Computed values

Pt2Pd6AsP (No. 8) / N12 / formation energy: -0.38 eV per atom
Ti5V3O16 (P1) / DFT-HSE06 (remark: doubtful: it includes the strain energy of another functional's geometry) / formation energy: -2.97 eV per atom
TiTaNbMo6 (No. 42) / DFT-PBEsol / formation energy: -0.09 eV per atom
MnFe5 (P6/mmm) / DFT-PBEsol / formation energy: 0.12 eV per atom